Calculated properties

| formula | symmetry | observed | method | theoretical band gap [eV] |
|---|---|---|---|---|
| Pb2VO2(SeO3)2Cl | P21 | Pb2VO2(SeO3)2Cl (monoclinic): band gap 2.41 eV | PBE0 | 3.4 |